Calculated properties

## SrPdAl11 in C2/m, monoclinic
r2SCAN results
Bader partial charge averaged over Sr sites: 1.27 e
Bader partial charge averaged over Pd sites: -2.60 e
Bader partial charge averaged over Al sites: 0.12 e

## Li4NiTaO6 in C2
r2SCAN+U results
conduction-band effective mass: 4.30 mₑ

## K3La2AcTe6 in C2/m, monoclinic
r2SCAN+rVV10 results
density of states effective mass for electrons: 1.3 mₑ
conduction-band effective DOS at 300 K: 3.9e+19 cm^-3
ΔE to next CB: 0.22 eV
hole effective mass mh*: 0.88 mₑ
density-of-states mass md* for holes: 1.5 mₑ
valence band effective density of states Nv at 300 K: 4.5e+19 cm^-3

## Y6GeC2Se3 in C2/m, monoclinic
r2SCAN results
optical reflectivity R at 450 nm: 28 %
optical reflectivity R at 550 nm: 33 %
optical reflectivity R at 633 nm: 34 %
optical reflectivity R at 650 nm: 34 %

## AgZn4Al in F-43m, cubic
r2SCAN results
interband imaginary permittivity ε″ at 3 eV: 10
interband imaginary permittivity ε″ at 5 eV: 2.6

## Co2MoGa in Fm-3m, cubic
r2SCAN results
perceptual lightness L*: 84
CIELAB red-green coordinate a*: -3
CIE b*: -1
C*ab: 3

## LiPd2AgH2 in Cmmm, orthorhombic
r2SCAN results
interband imaginary permittivity ε″ at 3 eV: 9.0
interband imaginary permittivity ε″ at 5 eV: 3.7

## Rb5KCl6 in C2/m, monoclinic
r2SCAN+rVV10 results
K–Cl nearest-neighbor distance: 3.17 Å
Rb–Cl nearest-neighbor distance: 3.24 Å